Simulation summary

Task: estimate the r2SCAN result for a Zn atom (bonded to 4 O and 1 H; to 4 O without the defect; 2.11 Å from the defect) at interstitial H (charge -1; as H on metal; nearest metals In at 1.8 Å, Zn at 2.1 Å, In at 2.6 Å, Zn at 2.8 Å and In at 3.0 Å) in amorphous In-Ga-Zn-O (In:Ga:Zn = 4:1:1) (remark: not checked against measurements; a learned potential made the glass; usually not the lowest form at this charge; without the cell's charged background, about 0.2 eV higher per unit of positive charge; with the core hole its sign may differ).
Answer: Zn 1s binding energy shift in the initial-state approximation, relative to the Zn mean in the pristine film 0.43 eV and initial-state chemical shift of the Zn 1s XPS binding energy from the same atom's defect-free value 0.03 eV

Task: estimate the DD-RSH-CAM result for Cd on Ge's site in GeSi3 (P-4m2) (an ordered alloy) (remark: a charge may not be stable; may be too deep; this method missed its lab check).
Answer: (−/2−) CTL above the VBM 0.73 eV and (−/2−) CTL below the CBM 0.16 eV

Task: estimate the r²SCAN+rVV10 result for one Ar atom in hydrogenated amorphous silicon carbonitride (SiCN:H) with 39% H (modelled as Si36N22C28H54) (at one cell's lowest site, centred 2.86 Å from the nearest atom of the undisturbed glass, closest contact Ar to H 2.88 Å) (remark: not checked against measurements; the glass is a bond-switching model).
Answer: E(host + dissolved gas) − E(host) − E(free gas) -0.24 eV and E_sol(with ZPE) − E_sol(without ZPE) 0.01 eV

Q: What does HSE06 on r²SCAN+rVV10 geometries give for a free-standing (010) film of 6 cation layers cut from monoclinic (P21/c) ZrO2 (with 1 H2O taken up on each face per 27 Å² cell) (remark: not checked against measurements; sensitive to the arrangement of H; the k-mesh can miss a band edge)?
A: The EA (bulk band edge, higher-vacuum-level surface) is 2.61 eV and the electron affinity from the bulk CBM at the surface with the lower vacuum level is 2.34 eV.

Q: What does vdW-DF2 give for SiMe4 adsorbed on Ru(0001), with a full layer of H in fcc hollows (undissociated, 0.99 molecules/nm²) (remark: not checked against measurements)?
A: The adsorption energy E_ads (negative = exothermic) is -0.35 eV.

Q: What does RPBE//rev-vdW-DF2 give for O3 on the (111) surface of platinum (remark: the same calculation in rev-vdW-DF2 missed its lab check)?
A: The E_ads (negative if bound) is -1.02 eV and the formation energy relative to H2O(g) and H2(g) is 7.54 eV.

Q: What does DD-RSH-CAM give for interstitial Au in alpha-Si3N4 (P31c)?
A: The minimum Au–N interatomic distance in charge state +1 is 2.24 Å, the minimum Au–N interatomic distance in charge state 0 is 2.41 Å, the minimum Au–N interatomic distance in charge state -1 is 2.63 Å, the minimum Au–Si interatomic distance in charge state -3 is 2.48 Å and the minimum Au–Si interatomic distance in charge state -5 is 2.53 Å.

Q: What does PBE0-D3(BJ)//ωB97X-D3(BJ) give for an intermediate in the gas-phase exchange of ligands between Ta(CH3)3Cl2 and AlH3 to give TaH(CH3)2Cl2 and AlH2(CH3) (spin singlet, original and newly formed bonds coexisting) (remark: not checked against measurements)?
A: The H(298 K) − ΣH(free reactants, 298 K) is -75.7 kJ/mol.

Task: estimate the HSE06-D3(BJ) on r²SCAN+rVV10 geometries result for one H2O molecule on free-standing pristine monolayer InSe (at the physisorption minimum).
Answer: calculated band gap at Γ for a periodic sheet of 64 atoms 2.50 eV

Q: What does HSE06 give for oxygen vacancy near the GeO2/Ge(001) interface (interface 2, depth 3.5 Å into a-GeO2, 2 germanium neighbors) (remark: one site in one model; one charge is only metastable; this method missed its lab check; includes rebonding)?
A: The defect level for the vertical transition from charge +1 to 0, measured from the germanium valence band edge is 0.92 eV, the reorganisation energy released in charge state 0 after vertical charge transition from +1 is 1.88 eV and the ΔQ = (Σ m_i ΔR_i²)^½ between charge states +1 and 0 is 25.1 amu^½ Å.

Q: What does LC-ωPBE-D3(BJ)/SMD//B3LYP-D4 give for the aqueous cleavage of the Ge-O bond of Ge(OH)F2-OGe(OH)3 (a cluster model of GeO2) by HF (3 further explicit waters, etchant at 1 mol/L, associative path) (remark: this method missed its lab check)?
A: The overall free-energy barrier ΔG‡ (25 °C, largest climb from the reactants or any earlier minimum, even an off-pathway one) is 41.3 kJ/mol and the log10 of the pseudo-first-order Eyring rate constant per bond in s⁻¹ at 25 °C and 1 mol/L etchant is 5.6.

Q: What does HSE06 give for F on O's site next to P on Si's site in alpha-quartz SiO2 (P3221) (in its lowest form at each charge) (remark: not checked against measurements)?
A: The (0/-2) charge transition level above the VBM at -1.5% hydrostatic volume change is 7.383 eV, the (0/-2) charge transition level above the VBM at +1.5% hydrostatic volume change is 7.415 eV, the ε(0/-2) − E_VBM at -2% biaxial (001) strain is 7.380 eV, the ε(0/-2) − E_VBM at +2% biaxial (001) strain is 7.390 eV, the Fermi level above E_V at which the stable charge state changes between 0 and -2, for the lowest-energy defect orientation at -1% strain under uniaxial stress along [100] is 7.395 eV and the Fermi level above E_V at which the stable charge state changes between 0 and -2, for the lowest-energy defect orientation at +1% strain under uniaxial stress along [100] is 7.376 eV.

Q: What does rev-vdW-DF2 on r²SCAN+rVV10 geometries give for one H atom + free-standing SV graphene (one C vacancy) (remark: barely checked against measurements)?
A: The atomic binding energy at the strongest binding site (free-atom reference, exothermic positive) is 4.47 eV, the energy relative to ½ H2 (at its deepest site) is -2.05 eV and the energy relative to an adatom on the pristine sheet (at its deepest site) is -3.53 eV.

Q: What does r²SCAN + transition-state theory with a kT/h prefactor give for regular Ga–O bond near the interface between amorphous InGaZnO4 and amorphous HfO2 on top of it (1.4 Å into the amorphous InGaZnO4 from interface 2, total charge 0, reaction: among the atoms of Ga-O + H2, a step that breaks Ga-O and H-H and forms Ga-O, In-H, Zn-O and O-H) (remark: one path at one site in one model; a more direct path may be much lower; not checked against measurements)?
A: The log10 of the forward rate constant (s⁻¹) from the ZPE-corrected barrier at 125 °C is 2.4, the log10 of the forward rate constant (s⁻¹) from the ZPE-corrected barrier at 400 °C is 6.9, the log10(k_rev/s⁻¹) with zero-point energy correction at 125 °C is 1.7 and the log10(k_rev/s⁻¹) with zero-point energy correction at 400 °C is 6.5.

Task: estimate the HSE06 on r²SCAN geometries result for an In atom (bonded to 6 O; 3.44 Å from the defect) at interstitial H (charge +1; as a hydroxyl; nearest metals Ga at 2.5 Å, Ga at 2.6 Å, In at 2.7 Å, In at 3.0 Å and In at 3.0 Å) in amorphous In-Ga oxide (In:Ga = 1:1) (remark: such values missed their lab check, which had only other elements; a learned potential made the glass).
Answer: C_Q(¹¹⁵In) -117 MHz

Q: What does PBE0-D3(BJ)//ωB97X-D3(BJ) give for gaseous ScH (name: scandium monohydride) (remark: not checked against measurements; a ground state's spin is unsure; not a one-electron transition, so may not be a spectrum's first strong band)?
A: The ionization energy without geometry relaxation is 6.22 eV.